Task: estimate the PBEsol on HSE06 geometries result for the S-S pair (S(O)–S(O)) in monoclinic HfO2 (space group P21/c) (charge -1, spin 1/2, on the O site with 3 Hf at a mean 2.08 Å and the O site with 3 Hf at a mean 2.08 Å, about C1 symmetry, nucleus: S with 4 Hf at 2.43 to 2.89 Å and 4 O at 2.65 to 2.74 Å, part of the defect, 2.45 Å from the atom with the most spin).
Answer: net spin on the atom (in its Voronoi cell) 0.008 electrons

Q: What does HISS + one-dimensional multiphonon theory with HSE06 coupling give for the Sn-Al pair (Sn(Si)–Al(Si)) in alpha-quartz SiO2 (net spin 2 μB at charge +1 and 1 μB at charge 0, in a metastable form at charge 0) (remark: from an extrapolated curve; such values missed their lab check badly, and real capture can be far faster)?
A: The direct multiphonon capture cross-section at 300 K (hole capture at charge 0) is 2.8e-16 cm².